[HSE] wurtzite-derived Mg2SbN3: theoretical least direct gap = 2.70 eV, theoretical band gap with spin-orbit coupling = 2.70 eV
[HSE] Cd2Au2O7 (#227): theoretical least direct gap = 1.25 eV
[HSE] K2BeS2 (#72): theoretical least direct gap = 4.52 eV
[HSE] MgAl2O4 (#141): theoretical least direct gap = 6.73 eV